First-principles data

Rb2SrP4O12 [I-4] by r²SCAN -> mh* (ab plane) 44 mₑ, mh* (∥ c) 14 mₑ
orthorhombic KAgCO3 [Pcca] by r²SCAN -> mh* (∥ c) 3.1 mₑ, mh* (∥ b) 4.2 mₑ, effective mass of holes in the a direction 7.9 mₑ
monoclinic K2Li2UTe4 [C2/m] by r2SCAN+rVV10 -> mh* (∥ b) 1.2 mₑ, hole effective mass at 13° from the c axis 12 mₑ, m* of holes at 13° from the normal to (100) 29 mₑ
Ca8Fe5Al3O20 [P1] by r2SCAN+U -> mh* (∥ c) 1.0 mₑ, effective mass of holes in the a direction 15 mₑ
orthorhombic Ba4CoTa10O30 [Imm2] by r2SCAN+U -> mh* (∥ c) 1.8 mₑ, effective mass of holes in the a direction 1.9 mₑ, mh* (∥ b) 7.0 mₑ
monoclinic Tl2TaBr2Cl4 [C2/m] by r2SCAN+rVV10 -> mh* (∥ b) 2.4 mₑ, mh* (∥ c) 6.2 mₑ, effective mass of holes normal to the (100) plane 9.7 mₑ
rhombohedral Rb2HgSnBr6 [R-3] by r2SCAN+rVV10 -> mh* (ab plane) 0.56 mₑ, mh* (∥ c) 0.57 mₑ
tetragonal Ba3Sn2 [P43212] by r²SCAN -> mh* (ab plane) 2.1 mₑ, mh* (∥ c) 1.9 mₑ
NaIn(TeO3)2 [Pbca] by r²SCAN -> effective mass of holes in the a direction 2.0 mₑ, mh* (∥ c) 3.3 mₑ, mh* (∥ b) 48 mₑ
CaPb2UO6 [P21/c] by r²SCAN -> hole effective mass at 8° from the c axis 1.0 mₑ, m* of holes at 8° from the normal to (100) 1.2 mₑ, mh* (∥ b) 1.6 mₑ
KAtF2 [R-3m] by r²SCAN -> mh* (ab plane) 1.2 mₑ, mh* (∥ c) 30 mₑ
trigonal CsScVI6 [P312] by r2SCAN+U+rVV10 -> mh* (ab plane) 23 mₑ, mh* (∥ c) 22 mₑ
monoclinic Li3AgPu2Se6 [C2/m] by r²SCAN -> mh* (∥ b) 1.1 mₑ, hole effective mass at 12 degrees from the crystallographic a direction 1.4 mₑ, hole eff. mass (12° from ab-plane normal) 8.4 mₑ
orthorhombic Cs2Pt3S4 [Fmmm] by r2SCAN+rVV10 -> mh* (∥ b) 1.3 mₑ, mh* (∥ c) 1.4 mₑ, effective mass of holes in the a direction 2.3 mₑ
monoclinic SrPuO2Cl [P21/m] by r²SCAN -> mh* (∥ b) 28 mₑ, hole effective mass at 4 degrees from the crystallographic a direction 43 mₑ
monoclinic C12H8Br2S [Pc] by r2SCAN+rVV10 -> effective mass of holes in the a direction 2.0 mₑ, effective hole mass along the ab-plane normal 25 mₑ, mh* (∥ b) 25 mₑ